DFT results

With LAK on r2SCAN+rVV10 geometries, we obtain for Re-substituted 2H-MoTe2 (P63/mmc, 4.17% of Mo replaced, N_Re = 5.4×10²⁰ cm⁻³) (bulk layered crystal, periodic array of neutral dopants, at the undoped r2SCAN+rVV10 lattice, site symmetry mm2, no spin-orbit coupling) (remark: not checked against measurements; another form is close in energy, and other methods may prefer it) an electron–dopant scattering potential (rms matrix element × cell volume) for states 0.59 Å⁻¹ apart and 0.02 eV from the band edge of 42 eV Å³.
With TASK on r2SCAN geometries, we obtain for phosphorus-doped SiGe (F-43m) with a dopant concentration of 7.3×10²⁰ atoms/cm³ (3.12% of the silicon replaced) (ordered alloy, periodic array of neutral dopants, at the undoped r2SCAN lattice, no spin-orbit coupling) (remark: not checked against measurements) an electron–dopant scattering potential (rms matrix element × cell volume) for states 0.57 Å⁻¹ apart and 0.04 eV from the band edge of 18 eV Å³.